DFT results

Calculations on TlHgInBr3Cl3 in P1 with SevenNet-l3i5 (machine-learned potential) yield a Voigt–Reuss–Hill shear modulus of 3.92 GPa, a Hill-averaged Young's modulus of 10.31 GPa, a frequency of the highest optical mode at Γ in the computed cell of 269.3 cm-1, a mixing energy relative to TlHgInCl6 and TlHgInBr6 in the P312 structure of -8.610 meV atom⁻¹, a VRH Poisson's ratio of 0.314 and a longitudinal wave velocity of the polycrystalline aggregate of 1.792 km s⁻¹.
Calculations on MnFe5Al6 in Cmmm with SevenNet-0 (machine-learned potential) yield a Voigt–Reuss–Hill shear modulus of 78.04 GPa, a Hill-averaged Young's modulus of 201.8 GPa, a VRH Poisson's ratio of 0.293, a longitudinal wave velocity of the polycrystalline aggregate of 6.817 km s⁻¹, a v_t (polycrystal) of 3.691 km s⁻¹ and a θ_D from elastic constants of 535.9 K.
With PET-OMat-S (machine-learned potential), we obtain for MgCu2In in Fm-3m a Voigt–Reuss–Hill shear modulus of 32.17 GPa, a Hill-averaged Young's modulus of 85.60 GPa, a C11 of 99.65 GPa, a C12 of 76.40 GPa, a C44 of 61.71 GPa and a VRH Poisson's ratio of 0.331.
With PET-OMat-S (machine-learned potential), we obtain for Rh3CoNi12 in P4/mmm a Voigt–Reuss–Hill shear modulus of 90.67 GPa, a Hill-averaged Young's modulus of 235.7 GPa, a C11 of 265.6 GPa, a C12 of 158.8 GPa, a C13 of 161.6 GPa and a C33 of 268.2 GPa.
Calculations on Ti2CuAl4 in R3m with EAM (force field) yield a Voigt–Reuss–Hill shear modulus of 25.58 GPa, a Hill-averaged Young's modulus of 68.43 GPa, a C11 of 124.8 GPa, a C12 of 63.02 GPa, a C13 of 42.82 GPa and a C33 of 96.08 GPa.
With PET-OMAD-S (machine-learned potential), we obtain for V2Mo2Al3 in R-3m a Voigt–Reuss–Hill shear modulus of 51.91 GPa, a Hill-averaged Young's modulus of 141.4 GPa, a C11 of 268.3 GPa, a C12 of 139.1 GPa, a C13 of 103.0 GPa and a C33 of 310.3 GPa.
With DFT-PBEsol, we obtain for MgZn3S2Te2 in Pm a Voigt–Reuss–Hill shear modulus of 21.76 GPa, a Hill-averaged Young's modulus of 57.66 GPa and a VRH Poisson's ratio of 0.325.
Calculations on RuOsTe2Se2 in C2 with PET-MAD-S 1.6 (machine-learned potential) yield a Voigt–Reuss–Hill shear modulus of 77.55 GPa, a Hill-averaged Young's modulus of 189.2 GPa, a frequency of the highest optical mode at Γ in the computed cell of 258.3 cm-1, a mixing energy relative to OsTeSe and RuTeSe in the P2/m structure of -0.806 meV atom⁻¹, a VRH Poisson's ratio of 0.220 and a longitudinal wave velocity of the polycrystalline aggregate of 4.839 km s⁻¹.